DFT results

| Formula | Space group | Case | Method | Remark | Result | experimental value |
|---|---|---|---|---|---|---|
| Rb$_{2}$PdO$_{2}$ | No. 71 | - | HSE06 | - | theoretical widest gap near the Fermi level 3.059 eV; theoretical gap between filled and empty levels 3.059 eV | - |
| LaCrAs$_{2}$(11-20) slab | No. 166 | film thickness 4.0 Å | WC | - | work function 3.35 eV | - |
| PbTe | No. 194 | - | PBEsol | - | lattice constant a 4.471 Å; lattice constant c 7.852 Å; density 8.182 g/cm³; mean distance to the nearest neighbour 3.243 Å; shortest distance between two atoms 3.243 Å | PbTe (altaite, Fm-3m): density 8.16 g/cm³ (293 K) |
| K$_{3}$TiTa$_{2}$O$_{9}$ | No. 164 | Ti$_{\mathrm{Ta}}^{×}$ center, 30-atom supercell, elemental reference states | AM05 | doubtful: it includes the strain energy of another functional's geometry | formation energy 2.20 eV | - |
| famatinite (Cu$_{3}$SbS$_{4}$) | - | Au$_{\mathrm{Sb}}$ center, substitution level 1/4 | r2SCAN | - | substitution energy 1.08 eV | - |
| Y$_{3}$Ge$_{2}$Si$_{2}$(001) slab | No. 12 | film thickness 20.0 Å | r²SCAN+SOC | - | density of states within about 0.2 eV of the Fermi level 0.418 states/eV per atom | - |
| Be$_{2}$Nb$_{3}$ | No. 127 | Mo$_{\mathrm{Nb}}$ center (12-fold site), substitution level 1/18 | r2SCAN | - | lattice constant a 6.487 Å; lattice constant c 3.359 Å; mean distance from the doped site to its 12 nearest neighbours 2.788 Å; change in volume per atom -0.736 % | - |
| Cd$_{2}$Zn$_{2}$Hg$_{2}$S$_{3}$Se$_{3}$ | No. 8 | - | SOGGA11-X | doubtful: it includes the strain energy of another functional's geometry | energy of mixing from Cd2Hg4S3Se3 and Cd2Zn4S3Se3 in the Cm structure 12.60 meV/atom | - |
| GeMn₂SiY | - | slab model of the (100) surface, around 8 angstroms thick, outermost manganese swapped out for rhenium | AM05 | - | density of states within about 0.2 eV of the Fermi level 0.820 states/eV per atom | - |
| CaSb$_{7}$Te$_{6}$ | No. 6 | near configuration | r²SCAN+rVV10 | doubtful: it includes the strain energy of another functional's geometry | interaction energy of the pair (negative for attraction) 0.251 eV | - |
| hexagonal ZnSe | - | Mn$_{\mathrm{Zn}}$ center, substitution level 1/18 | RS-DDH | - | theoretical widest gap near the Fermi level 2.421 eV; theoretical gap between filled and empty levels 2.421 eV; net spin moment of the cell 5 μB; largest spin moment on one atom 4.472 μB | undoped ZnSe (wurtzite, P63mc): band gap 2.8 eV |
| Ca$_{2}$RuZn$_{3}$ | No. 166 | La$_{\mathrm{Ca}}$ center, substitution level 1/8 | r2SCAN | - | substitution energy -0.07 eV | - |